Calculated properties

compound & symmetry & functional & theoretical direct gap E$_g$,dir [eV] \\
\hline
Zn$_3$Al$_2$Se$_6$ & R3 & evGW@r2SCAN & 3.541 \\
Sr$_3$HfGeO$_7$ & I4mm & DFT-r2SCAN & 3.798 \\